Simulation summary

Q: What does HSE06 give for Ga-vacancy defect near the interface of a pseudomorphically strained In0.5Ga0.5As epilayer on InP(001) (distance from interface 1 into In0.5Ga0.5As = 8.1 Å, 4 bonds to As) (remark: one site in one model; the defect moves or rebonds away from this site; this method missed its lab check)?
A: The A_iso(115In) of the atom with the highest spin population, q = +2 is 718.4 MHz.